[r²SCAN+D3(BJ)] VAl5 (space group P6322, hexagonal): energy of formation = -0.18 eV per atom
[LDA] SnGeS2SeTe (space group P1, triclinic) (remark: doubtful: it includes the strain energy of another functional's geometry): energy of formation = -0.24 eV per atom
[PBEsol] La2Rh (space group R-3m) (remark: doubtful: it relaxed to a cell whose proportions differ from the given one's by over 8%): energy of formation = -0.49 eV per atom
[r²SCAN+SOC] Sc2S2Te (space group Immm, orthorhombic) (remark: doubtful: it includes the strain energy of another functional's geometry): energy of formation = -1.95 eV per atom
[r²SCAN+rVV10] KBa2BiO5 (space group Immm): energy of formation = -2.11 eV per atom
[r²SCAN] Y2Au2Zn3 (space group C2/m, monoclinic): energy of formation = -0.64 eV per atom
[LDA] hexagonal Ga2S3 (space group P61, hexagonal) (remark: doubtful: it includes the strain energy of another functional's geometry): energy of formation = -0.79 eV per atom [experimental value: Ga2S3 (Cc): formation enthalpy = -122.8 kcal/mol (298 K)]
[r²SCAN+SOC] Ag5Cu3 (space group R3m, rhombohedral) (remark: doubtful: it includes the strain energy of another functional's geometry): energy of formation = 0.10 eV per atom
[r²SCAN+SOC] Au4AgSn (space group C2/m) (remark: doubtful: it includes the strain energy of another functional's geometry): energy of formation = -0.03 eV per atom
[PBEsol] Y6AlTe2 (space group P-62m, hexagonal): energy of formation = -0.73 eV per atom
[r²SCAN] Ca2Zn2AsPH2 (space group Cm, monoclinic): energy of formation = -0.82 eV per atom
[LDA] HfTaS2Te2 (space group P3m1) (remark: doubtful: it includes the strain energy of another functional's geometry): energy of formation = -0.96 eV per atom
[PBEsol] Cu2Ag7 (space group P-31m, trigonal): energy of formation = 0.07 eV per atom
[optB86b-vdW] Hf2S3Se (space group P-3m1, trigonal) (remark: doubtful: it includes the strain energy of another functional's geometry): energy of formation = -1.64 eV per atom
[PBEsol] AlGaBi2S4 (space group C2/m, monoclinic): energy of formation = -0.64 eV per atom
[HSE06] Sr2Ni2Pd4Sn (space group C2, monoclinic): energy of formation = -0.45 eV per atom
[PET-MAD-S 1.6 (machine-learned potential)] Nb2WS6 (space group C2/m, monoclinic) (remark: doubtful: it includes the strain energy of another functional's geometry): energy of formation = -1.04 eV per atom
[mBEEF] Sn4GeTe5 (space group R-3m) (remark: doubtful: it includes the strain energy of another functional's geometry): energy of formation = -0.18 eV per atom
[MACE-MPA-0 (machine-learned potential)] MnFe3PtNi3 (space group Imm2): energy of formation = -0.10 eV per atom
[r²SCAN] Ag2LiPO4 (space group I-4, tetragonal): energy of formation = -1.72 eV per atom
[r²SCAN+D3(BJ)] TaWS2Te2 (space group P-6m2, hexagonal): energy of formation = -0.67 eV per atom
[PET-OMat-S (machine-learned potential)] Sc4SbTe2S2 (space group C2/m, monoclinic): energy of formation = -1.41 eV per atom
[SevenNet-l3i5 (machine-learned potential)] Cu2ZnAl2 (space group Pmmn, orthorhombic): energy of formation = -0.17 eV per atom
[HSE06] NiAgSe3 (space group C2/m, monoclinic) (remark: doubtful: it includes the strain energy of another functional's geometry): energy of formation = -0.16 eV per atom
[PBEsol] MnFe2Ni (space group P-6m2, hexagonal) (remark: doubtful): energy of formation = -0.01 eV per atom
[WC] ZnCdSn2Sb4 (space group I-4, tetragonal): energy of formation = -0.01 eV per atom
[PET-MAD-S 1.6+D3(BJ) (machine-learned potential)] MgZn2Hg2Se2Te3 (space group P1, triclinic): energy of formation = -0.56 eV per atom
[r²SCAN+SOC] Ti4Ru3 (space group R-3, rhombohedral) (remark: doubtful: it includes the strain energy of another functional's geometry): energy of formation = -0.70 eV per atom
[MACE-MPA-0 (machine-learned potential)] Ge2SbTe3 (space group P21/m) (remark: doubtful: it includes the strain energy of another functional's geometry): energy of formation = -0.02 eV per atom
[PET-MAD-S 1.6 (machine-learned potential)] Si3C2Ge (space group Pmn21, orthorhombic): energy of formation = 0.05 eV per atom
[rVV10] Nb2MoVS8 (space group P-6m2, hexagonal): energy of formation = -1.06 eV per atom
[HSE06] Pd7Cu4Ga (space group P-3m1, trigonal) (remark: doubtful: it includes the strain energy of another functional's geometry): energy of formation = -0.33 eV per atom